{"formula": "RuPt5Co2Si8", "sg": "Cm", "xc": "DFT-PBEsol", "density of states N(E) averaged over approximately EF ± 0.4 eV [states/eV per atom]": 0.247}
{"formula": "Ru6Ta5Ti", "sg": "P2/m", "case": "-3% biaxial strain parallel to (010)", "xc": "DFT-PBE", "density of states N(E) averaged over approximately EF ± 0.4 eV [states/eV per atom]": 0.632, "E_strained − E_unstrained [meV per atom]": 37.68, "⟨σ∥⟩ (tension positive) [GPa]": -13.34}
{"formula": "NiPtTi2Si2", "sg": "Pmn2_1", "xc": "DFT-PBEsol", "density of states N(E) averaged over approximately EF ± 0.4 eV [states/eV per atom]": 0.472}
{"formula": "Pt3Pd4NiSi8", "sg": "Pm", "case": "+1.5% uniaxial strain along [100]", "xc": "DFT (LDA)", "density of states N(E) averaged over approximately EF ± 0.4 eV [states/eV per atom]": 0.259, "E_strained − E_unstrained [meV per atom]": 1.860, "uniaxial tensile stress (negative in compression) [GPa]": 2.892}
{"formula": "NbVO4", "sg": "I41md", "case": "-4.5% uniaxial strain along [001]", "xc": "DFT-PBEsol", "density of states N(E) averaged over approximately EF ± 0.4 eV [states/eV per atom]": 0.412, "spin polarization around the Fermi energy [%]": 43.79, "largest local spin magnetic moment μ_spin [μB]": 1.111, "E_strained − E_unstrained [meV per atom]": 19.40, "uniaxial tensile stress (negative in compression) [GPa]": -11.93}
{"formula": "MgAl2", "sg": "Fmmm", "xc": "r2SCAN+D3(BJ)", "density of states N(E) averaged over approximately EF ± 0.4 eV [states/eV per atom]": 0.374}
{"formula": "Pd2PtCo3O6", "sg": "C2/m", "xc": "DFT (LDA)", "density of states N(E) averaged over approximately EF ± 0.4 eV [states/eV per atom]": 0.334}
{"formula": "ordered WGe0.5Si1.5", "sg": "Pm", "case": "-1.5% strain applied along the [001] axis", "xc": "DFT (r2SCAN)", "density of states N(E) averaged over approximately EF ± 0.4 eV [states/eV per atom]": 0.119, "E_strained − E_unstrained [meV per atom]": 4.752, "uniaxial tensile stress (negative in compression) [GPa]": -7.373}
{"formula": "TaNbW2Se8", "sg": "Pmm2", "case": "-2.4% biaxial strain in the (010) plane", "xc": "r2SCAN+D3(BJ)", "density of states N(E) averaged over approximately EF ± 0.4 eV [states/eV per atom]": 0.345, "E_strained − E_unstrained [meV per atom]": 18.42, "⟨σ∥⟩ (tension positive) [GPa]": -5.841}
{"formula": "Au3Cu5Sn8", "sg": "Pm", "case": "+3% uniaxial strain along [001]", "xc": "DFT (r2SCAN)", "density of states N(E) averaged over approximately EF ± 0.4 eV [states/eV per atom]": 0.313}
{"formula": "CSi5", "sg": "P-6m2", "xc": "GFN1-xTB (tight binding)", "density of states N(E) averaged over approximately EF ± 0.4 eV [states/eV per atom]": 0.140}
{"formula": "Mg10GeBi", "sg": "C2", "xc": "DFT-PBEsol", "density of states N(E) averaged over approximately EF ± 0.4 eV [states/eV per atom]": 0.429}
{"formula": "Pt2Co3Si10", "sg": "I4/mmm", "xc": "SCAN", "density of states N(E) averaged over approximately EF ± 0.4 eV [states/eV per atom]": 0.219}
{"formula": "delta-MoN", "sg": "P63mc", "case": "+0.5% biaxial strain in the (0001) plane", "xc": "DFT (LDA)", "density of states N(E) averaged over approximately EF ± 0.4 eV [states/eV per atom]": 0.406}
{"formula": "MoW2TaS8", "sg": "P3m1", "case": "+3% [1-100] uniaxial strain, lateral dimensions fixed", "xc": "r2SCAN+D3(BJ)", "density of states N(E) averaged over approximately EF ± 0.4 eV [states/eV per atom]": 0.167, "E_strained − E_unstrained [meV per atom]": 11.35, "uniaxial tensile stress (negative in compression) [GPa]": 6.528}
{"formula": "ordered Ta0.5Nb0.5C", "sg": "P-6", "case": "same cell size and shape as TaNbN2", "xc": "rSCAN", "density of states N(E) averaged over approximately EF ± 0.4 eV [states/eV per atom]": 0.532}
{"formula": "Al9CuAg2", "sg": "P4/mmm", "xc": "DFT (LDA)", "density of states N(E) averaged over approximately EF ± 0.4 eV [states/eV per atom]": 0.363}
{"formula": "Zn6B2C3O3", "sg": "Pmm2", "xc": "DFT-PBE", "density of states N(E) averaged over approximately EF ± 0.4 eV [states/eV per atom]": 0.177}
{"formula": "W2TaO8", "sg": "Amm2", "case": "+1.6% strain applied along the [010] axis", "xc": "DFT-PBEsol", "density of states N(E) averaged over approximately EF ± 0.4 eV [states/eV per atom]": 0.190, "E_strained − E_unstrained [meV per atom]": 3.425, "uniaxial tensile stress (negative in compression) [GPa]": 6.138}
{"formula": "KCo2Zn9", "sg": "P6/mmm", "xc": "AM05", "density of states N(E) averaged over approximately EF ± 0.4 eV [states/eV per atom]": 0.530}
{"formula": "B1 InN", "xc": "DFT-PBE", "density of states N(E) averaged over approximately EF ± 0.4 eV [states/eV per atom]": 0.039, "modulus of rigidity (Hill average) [GPa]": 95.43, "polycrystalline Young's modulus (Hill) [GPa]": 238.7, "Hill-averaged Poisson ratio": 0.251, "longitudinal wave speed cL in a polycrystal [km/s]": 5.915, "transverse elastic wave velocity in the polycrystal [km/s]": 3.412}
{"formula": "Al2Nb8C3N3", "sg": "P-3m1", "xc": "DFT (LDA)", "density of states N(E) averaged over approximately EF ± 0.4 eV [states/eV per atom]": 0.408}
{"formula": "Pb3Ba", "sg": "R-3m", "xc": "DFT-PBE", "density of states N(E) averaged over approximately EF ± 0.4 eV [states/eV per atom]": 0.538}
{"formula": "ordered Ga2.5Al2.5C3As", "sg": "P3m1", "xc": "DFT-PBEsol", "density of states N(E) averaged over approximately EF ± 0.4 eV [states/eV per atom]": 0.118}